formula & system & functional & remark & E_elec(products) − E_elec(reactants) [eV] & reaction free energy ΔG(T = 200 °C, pi = 1 bar for each gas) [eV] & reaction free energy ΔG(T = 300 °C, pi = 1 bar for each gas) [eV] & reaction free energy ΔG(T = 400 °C, pi = 1 bar for each gas) [eV] \\
\hline
the reaction MoOCl4(g) + 4/3 Al(CH3)3(g) → Mo(s) + 4/3 AlCl3(g) + CO(g) + 3/2 H2(g) + 3 CH3(g) & - & RPBE//rev-vdW-DF2 & this method missed its lab check, putting depositions too far uphill & 3.85 & 0.51 & -0.07 & -0.65 \\
reaction 1/2 [RuCl2(CO)3]2(g) + HCHO(g) → Ru(s) + 4 CO(g) + 2 HCl(g) & - & RPBE//rev-vdW-DF2 & this method missed its lab check, putting depositions too far uphill & 2.99 & -0.46 & -1.10 & -1.74 \\
the reaction Rh(C2H4)2(acac)(g) + 9/2 CH3CH(CH3)OH(g) → Rh(s) + Hacac(g) + 9/2 CH3C(CH3)O(g) + 4 CH4(g) & Hacac: acetylacetone (enol), acac: acetylacetonate & optB88-vdW//rev-vdW-DF2 & this method missed its lab check, putting depositions too far uphill & -1.50 & -5.13 & -5.78 & -6.42 \\
reaction Ir(CH2CHCH2)3(g) + 21 O3(g) → Ir(s) + 9 CO2(g) + 9/2 H2(g) + 21 O2(g) + 3 H2O(g) & - & r²SCAN+rVV10//rev-vdW-DF2 & this method missed its lab check, putting depositions too far uphill & -80.97 & -91.57 & -93.70 & -95.80 \\